DFT results

BaTiP₂O₈ in P3̄m1 | HSE06 | E_f: -2.93 eV per atom
TeSeO4 in C2221 | PBEsol | E_f: -0.88 eV per atom
Ta₂Zr₂GeSi in P4mm | HSE06 | E_f: -0.34 eV per atom
SrZnGeS₄ in I4̄ | r2SCAN | E_f: -1.20 eV per atom
CsKLi₂Te₂ in P4mm | HSE06 (remark: doubtful: it includes the strain energy of another functional's geometry) | E_f: -1.19 eV per atom
strontium telluride in P6₃/mmc | PET-MAD-S 1.6 (machine-learned potential) | E_f: -2.02 eV per atom
CdHg₃Zn₄Te₈ in P3m1 | LDA (remark: doubtful: it includes the strain energy of another functional's geometry) | E_f: -0.24 eV per atom
SrAu₂PdGe in Imm2 | r²SCAN+SOC | E_f: -0.60 eV per atom
RbLiSe in P4/nmm | PET-OMat-S+D3(BJ) (machine-learned potential) | E_f: -1.25 eV per atom
NaAg₃Br₃I in P4/mmm | HSE06 | E_f: -0.77 eV per atom
Ga₄B₂As₅Sb in P3m1 | r2SCAN | E_f: -0.14 eV per atom
Ta₂WSnSe₈ in P3m1 | HSE06 (remark: doubtful: it includes the strain energy of another functional's geometry) | E_f: -0.58 eV per atom
MoNiAl2 in P4/mmm | HSE06 | E_f: -0.41 eV per atom
Cs₂Zn₂SnTe₄ in C2/m | r²SCAN+SOC | E_f: -0.77 eV per atom
InSnP in F4̄3m | MS2 | E_f: 0.43 eV per atom
Ag2ZnSiS4 in I-4 | PBEsol | E_f: -0.52 eV per atom
Ca₂CdO₃ in Immm | r²SCAN+D3(BJ)-ATM | E_f: -2.34 eV per atom
TiGa2Al in I4/mmm | HSE06 | E_f: -0.41 eV per atom
MgPt3S8 in R-3m | r²SCAN+D3(BJ) | E_f: -0.52 eV per atom
MoRu2Al in P4/mmm | LDA | E_f: -0.35 eV per atom
MgZr₃Cu₂NiAl₂ in Amm2 | PBEsol | E_f: -0.39 eV per atom
Ti₅S₄ in I4/m | r²SCAN+rVV10 | E_f: -1.51 eV per atom
Mg3Zr in P4/mmm | PET-OMat-S (machine-learned potential) | E_f: 0.02 eV per atom
orthorhombic-I hafnium oxide in Pbca | optB88-vdW (remark: doubtful: it includes the strain energy of another functional's geometry) | E_f: -3.89 eV per atom [observed: HfO2 (monoclinic, P21/c): formation enthalpy -1144.7 kJ/mol, or -3.9547 eV/atom (298 K)]
Y₂Si in Cmcm | PBEsol | E_f: -0.60 eV per atom
In3PAs2 in P3m1 | r2SCAN | E_f: -0.38 eV per atom
TaCuGe₂ in P4/mmm | LDA | E_f: 0.02 eV per atom
MoPtAl₂ in P4/mmm | r2SCAN | E_f: -0.61 eV per atom
tungsten triselenide in Im3̄ | HSE06 | E_f: -0.12 eV per atom
In2Al4N3P3 in Cm | TPSS (remark: doubtful: it includes the strain energy of another functional's geometry) | E_f: -0.56 eV per atom
BeZn₃Te₄ in P4̄m2 | r2SCAN | E_f: -0.52 eV per atom
LaY₃Fe₄C₄ in I4mm | PBEsol | E_f: -0.32 eV per atom